First-principles data

We ran r2SCAN ΔSCF on r2SCAN+rVV10 geometries on a surface Ru atom (bonded to 2 H and 9 Ru, and to Hf of the adsorbate; level with the adsorbate-free surface's top heavy atom; one of 2 alike) beside reacted Hf(OEt)4 (turned into C8H21HfO4 (with H from the slab, on Ru)) on Ru(0001), with a full layer of H in fcc hollows (coverage 0.63 per nm²) (remark: its lab check passed, but had no case like this; other products may be lower) and found that its core-level Ru 3d5/2 binding energy (from the Fermi level, calibrated to one measured line) is 279.68 eV, its core-level Ru 3d5/2 binding-energy shift (relative to the substrate's own line) is -0.31 eV, its initial-state part of the Ru 3d5/2 shift (relative to the substrate's own line) is -0.31 eV and its final-state (screening) part of the Ru 3d5/2 shift (relative to the substrate's own line) is 0.00 eV. We ran r2SCAN ΔSCF on r2SCAN+rVV10 geometries on a Cl atom (bonded to Ta, and to In of the surface) of intact adsorbed TaCl5 on amorphous InGaZnO4 surface with OH at an areal density of 6.9 nm⁻² (areal coverage of 0.86 per square nanometer) (remark: not checked against measurements; one small patch, and a learned potential made the glass; the surface is metastable, as it has a lower form; at best metastable, as a reacted form is lower; a bond of the surface opens) and found that its core-level Cl 2p3/2 binding-energy shift (relative to Cl bonded to Ta in gaseous TaCl5, a mean over 5 such atoms) is -2.27 eV, its initial-state part of the Cl 2p3/2 shift (relative to Cl bonded to Ta in gaseous TaCl5, a mean over 5 such atoms) is -1.27 eV and its final-state (screening) part of the Cl 2p3/2 shift (relative to Cl bonded to Ta in gaseous TaCl5, a mean over 5 such atoms) is -1.00 eV.